Calculated properties

Crystal	Space group	System	Method	Remark	²⁹Si HFC A_xx (principal value of smallest magnitude) [MHz]	²⁹Si principal hyperfine coupling constant (intermediate in magnitude) [MHz]	²⁹Si principal hyperfine coupling constant of largest magnitude [MHz]
disilicon dinitride oxide	Cmc2_1, No. 36	complex formed by O on the N site and C incorporated on the N sublattice, charge +1, spin 1/2, about C1 symmetry, nucleus: Si with 1 O at 1.61 Å, 2 N at 1.72 to 1.73 Å and 1 C at 1.81 Å, 1.81 Å from the atom with the most spin	HSE	the isotropic part lacks core polarization	30.2	32.7	34.2
beta-silicon nitride	P6_3/m, No. 176	Cd incorporated on the Si sublattice, charge -1, spin 1/2, about Cs symmetry, nucleus: Si with 4 N at 1.72 to 1.73 Å, 1.73 Å from the atom with the most spin, the higher in isotropic coupling's size of 2 such	HSE	the isotropic part lacks core polarization	29.2	29.5	29.9
4H-silicon carbide	P6_3mc, No. 186	complex formed by Cl incorporated on the C sublattice and B incorporated on the C sublattice, 4H polytype, charge -1, spin 1/2, on the hexagonal site of C and the quasi-cubic site of C, about C1 symmetry, nucleus: Si with 4 C at 1.88 to 1.90 Å and 1 Si at 2.65 Å, 2.65 Å from the atom with the most spin	HSE	rough, as it's sensitive to the k-mesh; the isotropic part lacks core polarization	-26.7	-26.8	-30.3
α-quartz silica	P3_221, No. 154	complex formed by Sn incorporated on the Si sublattice and Mg incorporated on the Si sublattice, charge -1, spin 1/2, about C1 symmetry, nucleus: Si with 4 O at 1.60 to 1.62 Å, 4.62 Å from the atom with the most spin	HSE	HSE06, which gave the structure, may spread the hole too far; the isotropic part lacks core polarization	0.79	1.01	1.03
diamond cubic silicon	-	complex formed by a substitutional Bi impurity and a substitutional Au impurity, charge -1, spin 1/2, about C1 symmetry, nucleus: Si with 4 Si at 2.36 to 2.37 Å, 3.81 Å from the atom with the most spin, mean of 2 alike	HSE	the isotropic part lacks core polarization	-22.7	-23.5	-34.8